Task: estimate the BEEF-vdW result for Zr2NiS4 in Cm (-4.5% uniaxial strain along [010], other dimensions held).
Answer: energy relative to the unstrained structure 21.53 meV atom⁻¹ and uniaxial stress (+ tensile, − compressive) -7.940 GPa

Q: What does DFT-PBEsol give for Ni<sub>4</sub>PtCo<sub>4</sub> in I4/mmm?
A: The formation enthalpy is -0.04 eV per atom.

Task: estimate the DFT-r2SCAN result for SiCoGe in Pnma (+2% uniaxial strain along [010]).
Answer: maximum first-shell Co–neighbour separation r<sub>max</sub> 2.538 angstrom and mean ε<sub>trans</sub> -0.587 %

Task: estimate the PET-OMat-S (machine-learned potential) result for Cu<sub>3</sub>AgCo<sub>3</sub> in I4mm.
Answer: volume per atom 12.3 Å3/atom

Q: What does PET-OMat-S (machine-learned potential) give for Pd<sub>4</sub>Nb<sub>3</sub>Si<sub>4</sub> in Immm?
A: The bulk elastic modulus is 175 GPa.

Q: What does MACE-MPA-0 (machine-learned potential) give for LuSc5Se4O4 in P-1?
A: The volume per atom is 17.1 Å3/atom.

Q: What does DFT (LDA) give for Cr<sub>2</sub>FeSrO<sub>8</sub> in P-3m1 (+2% uniaxial strain along [11-20])?
A: The net magnetization is 0.33 μ_B/atom.

Task: estimate the rSCAN result for Nb<sub>2</sub>SiC in P6<sub>3</sub>/mmc.
Answer: electronic density of states near the Fermi level (within about 0.2 eV) 0.328 states/eV per atom

Q: What does PET-OMAD-S (machine-learned potential) give for InAl<sub>3</sub>PBi<sub>3</sub> in Pmm2?
A: The shear modulus (VRH average) is 19.94 GPa, the modulus of elasticity (Hill average) is 52.31 GPa, the Hill-averaged Poisson ratio is 0.311, the polycrystalline longitudinal sound velocity is 3.490 km/s, the isotropic aggregate V<sub>S</sub> is 1.827 km/s and the Debye characteristic temperature from elastic data is 196.6 K.

Task: estimate the DFT (LDA) result for In<sub>2</sub>Cu<sub>5</sub> in Cccm (on the lattice of Ag5In2) (remark: doubtful: a control may not isolate what it is meant to, or may not be quite as described).
Answer: electronic density of states near the Fermi level (within about 0.4 eV) 0.358 states/eV per atom

Q: What does HSE06@PBE give for ZnPbSeTe in P3m1 (on the lattice of PbCdSeTe)?
A: The calculated lowest direct bandgap is 1.367 eV.

Task: estimate the SG4 result for PbCaTe<sub>2</sub> in P4/mmm.
Answer: harmonic mean of the directional hole effective masses 0.118 m0 and optical transition energy (median) 2.274 eV

Q: What does DFT-r2SCAN give for Sc<sub>5</sub>SiS<sub>4</sub> in I4/m?
A: The formation enthalpy is -1.89 eV per atom.

Q: What does DFT-HSE06 give for CuPtCo<sub>4</sub> in Pmm2?
A: The net magnetization is 1.47 μ_B/atom.

Q: What does PET-OMat-S (machine-learned potential) give for AuKRbAs in P2<sub>1</sub>/m (remark: without LO-TO splitting)?
A: The highest phonon wavenumber at q = 0 (without LO–TO splitting) is 197 1/cm.

Task: estimate the DFT-r2SCAN result for MgCd<sub>4</sub>O<sub>5</sub> in R3m (at 8 GPa).
Answer: volume per atom 14.5 Å3/atom